Computed values

crystal, symmetry, case, method, remark, result
triclinic Y3Rh4In7, "P-1, #2", "neutral yttrium on the rhodium site (YRh) (9-fold site), 28-site supercell", TASK, -, electronic density of states near the Fermi level (within about 0.4 eV) 0.442 states/eV per atom
WGe2, I4/mmm, -, r2SCAN+SOC, -, electronic density of states near the Fermi level (within about 0.4 eV) 0.231 states/eV per atom
Rh4NiPt3Ge4, P-43m, -, hybrid DFT (HSE06), -, electronic density of states near the Fermi level (within about 0.4 eV) 0.322 states/eV per atom; frequency of the highest optical mode at Γ in the computed cell 275.3 cm-1; enthalpy of mixing ΔH_mix from the F-43m end members RhPtGe and RhNiGe 8.830 meV/atom
L10 NiFe, "P4/mmm, #123", "vanadium-on-nickel substitution, doped with 25% vanadium", MS-PBEl, doubtful, electronic density of states near the Fermi level (within about 0.4 eV) 0.777 states/eV per atom; spin polarization P close to the Fermi level -50.75 %; total spin moment ms of the cell 10.02 Bohr magnetons; maximum spin magnetic moment on a single atom 2.590 Bohr magnetons
tetragonal ScCo2In, "P4/mmm, #123", -, DFT-PBEsol, -, electronic density of states near the Fermi level (within about 0.4 eV) 0.505 states/eV per atom
orthorhombic TiRhSi, "Pnma, #62", -, rev-vdW-DF2, -, electronic density of states near the Fermi level (within about 0.4 eV) 0.735 states/eV per atom
LaCoC, P42/mmc, "neutral H interstitial, 24-atom cell", DFT (LDA), -, electronic density of states near the Fermi level (within about 0.4 eV) 0.699 states/eV per atom
Ta4AlC3 MAX phase, -, "sodium-on-tantalum substitution (NaTa) (3-fold site), doped with 12.5% sodium", MGGAC, -, electronic density of states near the Fermi level (within about 0.4 eV) 0.279 states/eV per atom
orthorhombic BaGa2Si2, "Cmcm, #63", "neutral interstitial oxygen atom (O_i), 30-site supercell", r2SCAN+rVV10, -, electronic density of states near the Fermi level (within about 0.4 eV) 0.141 states/eV per atom
trigonal TaSi3C4, "P3m1, #156", "boron-on-carbon substitution (BC) (site 3 of 4), on 1 of 16 sublattice sites", DFT (r2SCAN), "doubtful: the average over energy may be far from the value at the Fermi level itself, and can even change the other way", electronic density of states near the Fermi level (within about 0.4 eV) 0.207 states/eV per atom
hexagonal Ti3C2Si, "P6_3/mmc, #194", "beryllium-on-silicon substitution (BeSi), on 1 of 8 sublattice sites", DFT-PBEsol, -, electronic density of states near the Fermi level (within about 0.4 eV) 0.297 states/eV per atom
orthorhombic YInIr2O7, "Imma, #74", -, DFT-PBEsol, -, electronic density of states near the Fermi level (within about 0.4 eV) 0.450 states/eV per atom; arithmetic mean of the Voigt and Reuss shear moduli 94.63 GPa; Young's modulus (Voigt–Reuss–Hill average) 247.1 GPa; frequency of the highest optical mode at Γ in the computed cell 737.5 cm-1; enthalpy of mixing ΔH_mix from the Fd-3m end members Y2Ir2O7 and In2Ir2O7 -4.349 meV/atom; Poisson's ratio (Voigt–Reuss–Hill average) 0.305
tetragonal Ca2PdZn4Si3, "P-4m2, #115", "aluminum-on-zinc substitution (AlZn) (site 1 of 3), on 1 of 12 sublattice sites", hybrid DFT (HSE06), -, electronic density of states near the Fermi level (within about 0.4 eV) 0.244 states/eV per atom
orthorhombic CoNiSi, "Pnma, #62", -, DFT-PBEsol, -, electronic density of states near the Fermi level (within about 0.4 eV) 0.786 states/eV per atom
tetragonal Ca2CoPtN, "P4/mmm, #123", "neutral cobalt on the platinum site (CoPt), 30-site supercell", GAM, -, electronic density of states near the Fermi level (within about 0.4 eV) 0.583 states/eV per atom; spin polarization P close to the Fermi level -24.68 %; total spin moment ms of the cell 2.388 Bohr magnetons; maximum spin magnetic moment on a single atom 1.820 Bohr magnetons
hexagonal HfTaB4, "P6/mmm, #191", "scandium-on-hafnium substitution (ScHf), on 1 of 4 sublattice sites", hybrid DFT (HSE06), -, electronic density of states near the Fermi level (within about 0.4 eV) 0.178 states/eV per atom
triclinic Sc4Ta2BC3, "P1, #1", -, hybrid DFT (HSE06), -, electronic density of states near the Fermi level (within about 0.4 eV) 0.303 states/eV per atom; enthalpy of mixing ΔH_mix from the C2/c end members Sc2TaC2 and Sc2TaB2 -5.564 meV/atom
trigonal Sc6PtSn2, "P31m, #157", -, DFT (r2SCAN), -, electronic density of states near the Fermi level (within about 0.4 eV) 1.123 states/eV per atom
monoclinic W2P3, "C2/m, #12", "arsenic-on-phosphorus substitution (AsP) (site 1 of 3), on 1 of 18 sublattice sites", r2SCAN+SOC, -, electronic density of states near the Fermi level (within about 0.4 eV) 0.332 states/eV per atom
trigonal TaMoSiC3, "P3m1, #156", "nitrogen-on-carbon substitution (NC) (next to 3 Mo and 1 Ta), on 1 of 12 sublattice sites", DFT-PBEsol, "doubtful: the average over energy may be far from the value at the Fermi level itself, and can even change the other way", electronic density of states near the Fermi level (within about 0.4 eV) 0.422 states/eV per atom
trigonal Sr2Zn6Sn3, "P31m, #157", -, hybrid DFT (HSE06), -, electronic density of states near the Fermi level (within about 0.4 eV) 0.194 states/eV per atom
tetragonal WMo14Al, "P4/mmm, #123", "neutral molybdenum vacancy defect (VMo) (site 2 of 5), 32-site supercell", DFT (r2SCAN), -, electronic density of states near the Fermi level (within about 0.4 eV) 0.647 states/eV per atom
tetragonal FeSb2O6, "P4_2/mnm, #136", -, DFT (r2SCAN), -, electronic density of states near the Fermi level (within about 0.4 eV) 0.149 states/eV per atom; spin polarization P close to the Fermi level -81.02 %; maximum spin magnetic moment on a single atom 3.673 Bohr magnetons
monoclinic TaNbAsP, "Cm, #8", -, r2SCAN+rVV10, -, electronic density of states near the Fermi level (within about 0.4 eV) 0.200 states/eV per atom